DFT results

Formula	Symmetry	Case	Theory	3rd-order/2nd-order force ratio in percent for thermal displacements with classical statistics	Γ$_{4ph}$ as a percentage of Γ$_{total}$ for heat-carrying phonons	Percentage of κ$_{lat}$ carried by phonon coherences
LaTi(PO$_{4}$)$_{2}$	C2	T = 600 K	r²SCAN+U	19	19	31